BeCdSe2 in Pna21
functional: r2SCAN meta-GGA
theoretical band gap: 2.38 eV

CuAg in P6/mmm
functional: SOGGA
theoretical band gap: 0.00 eV

CdZn2HgSeTe3 in Cm, -1% biaxial strain in the (001) plane
functional: HSE06 hybrid DFT
mean atomic volume: 30.2 Å^3/atom

W2AlSi3 in P4mm
functional: DFT-LDA
formation energy: -0.36 eV per atom